Computed values

crystal & symmetry & case & method & formation energy [eV per atom] \\
\hline
melilite-type Be$_2$GeLa$_2$O$_7$ & - & - & DFT (r2SCAN) & -3.10 \\
Y3SiN2 & P63/mmc & - & DFT (LDA) & -1.55 \\
Al$_{27}$As$_{17}$Cu$_9$PSe$_{18}$ & Pmm2 & - & r2SCANh & -0.73 \\
N$_6$TiZr$_5$ & Cmcm & - & DFT (r2SCAN) & -1.91 \\
YPtGa & Pnma & - & DFT (r2SCAN) & -1.20 \\
La$_3$OTi & Pm$\bar{3}$m & - & DFT (PBEsol) & -1.00 \\
FeScSi & Pnma & ISPIN = 1 & DFT (r2SCAN) & -0.52 \\
N$_4$TiZr$_3$ & Pm$\bar{3}$m & - & DFT (r2SCAN) & -1.89 \\